DFT-HSE06 run on TiAu2 in I4/mmm (remark: doubtful: it includes the strain energy of another functional's geometry) finished: heat of formation = -0.46 eV atom⁻¹
SG4 run on HfTi2Ga2 intermetallic in P4/mbm (remark: doubtful: it includes the strain energy of another functional's geometry) finished: heat of formation = -0.48 eV atom⁻¹
PET-OMat-S+D3(BJ) (machine-learned potential) run on scandium telluride (Sc2Te3) in R-3c finished: heat of formation = -1.19 eV atom⁻¹
MACE-MPA-0+D3(BJ) (machine-learned potential) run on RbBS3 in P21/c finished: heat of formation = -0.86 eV atom⁻¹
DFT-HSE06 run on Hf2TaC2N in P3m1 (remark: doubtful: it includes the strain energy of another functional's geometry) finished: heat of formation = -1.16 eV atom⁻¹
DFT-PBEsol run on AuAg4Sn intermetallic in Amm2 finished: heat of formation = -0.02 eV atom⁻¹
SCAN+rVV10 run on Sc2MnNi3 in P63/mmc (remark: doubtful) finished: heat of formation = -0.48 eV atom⁻¹
DFT-PBEsol run on YbZnSn intermetallic in P63mc finished: heat of formation = -0.57 eV atom⁻¹
SevenNet-l3i5 (machine-learned potential) run on platinum zinc antimonide (Pt3ZnSb2) in Cmcm finished: heat of formation = -0.42 eV atom⁻¹
DFT-HSE06 run on magnesium copper phosphide (MgCuP) in F-43m finished: heat of formation = -0.49 eV atom⁻¹
PET-OMat-S+D3(BJ) (machine-learned potential) run on strontium lanthanum silver telluride (SrLaAgTe3) in P21/m finished: heat of formation = -1.26 eV atom⁻¹
AM05 run on Sr4Si3GeF4 in Pm (remark: doubtful: it includes the strain energy of another functional's geometry) finished: heat of formation = -2.09 eV atom⁻¹